Simulation summary

Q: What does DFT (r2SCAN) give for an O vacancy with added 2 H near the interface of SiO2 on the polar faces of GaN (1.4 Å into the amorphous SiO2 from interface 2, the N face, (000-1), of GaN against SiO2) (remark: one site in one model; this method missed its lab check)?
A: The Si–H interatomic distance, q = +2 is 1.475 angstrom, the harmonic Si-H stretch wavenumber, charge state +2 is 2264 1/cm, the anharmonic Si–H stretching frequency, charge state +2 is 2199 1/cm, the harmonic Si-D bond-stretching wavenumber, charge state q = +2 is 1629 1/cm and the anharmonic Si-D stretching frequency, charge state +2 is 1595 1/cm.